Formula  System  Method  Mean bond length from Pb to the ligand's sulfuryl O [Å]  Mean bond length from Pb to water [Å]  Number of hydrogen bonds donated to the outer waters  Number of hydrogen bonds accepted from the outer waters
aqueous [Pb(HSO4)(H2O)6]⁺  pentagonal bipyramidal, singlet, ligand bound by 1 sulfuryl O, protonated at sulfuryl O; ligand, in any protonation state: sulfate  B3LYP-D4/C-PCM with 12 explicit outer waters  2.879  2.684  10  7